compound & space group & case & theory & result \\
\hline
nickel diselenite & C2/c, no. 15 & Fe$_{Ni}$, 1 of 4 replaced & PBEsol+DMFT & highest long-lived on-site d-electron moment in the paramagnetic (PM) phase 3.844 μB; largest unscreened (instantaneous) d-shell local moment 3.865 μB \\
ordered AlP$_{0.25}$As$_{0.75}$ (11-20) surface & P3m1, no. 156 & film thickness 7.9 Å & r²SCAN+rVV10 & electron affinity χ 3.77 eV \\